Simulation summary

WC run on PdRb2H4(100) surface (P4_2/mnm, tetragonal), 14.5-Å-thick slab finished: electron affinity (EA) = 1.41 eV